DFT results

HSE06 gives SrCaSn intermetallic in No. 216 (remark: without LO-TO splitting) an ω_max(Γ) of 150 cm^-1.

r2SCAN+D3(BJ)-ATM predicts that LaPdCu2 intermetallic in No. 160 has a density of states N(E) averaged over approximately EF ± 0.2 eV of 0.473 states/eV per atom and a mean Fermi speed of 4.452 10⁵ m/s.